DFT results

CaAuIn<sub>5</sub> (P4/mmm) by r²SCAN => principal EFG component V<sub>zz</sub> at the Au site 2.75 ×10²¹ V/m², η<sub>Q</sub>(Au) 0.00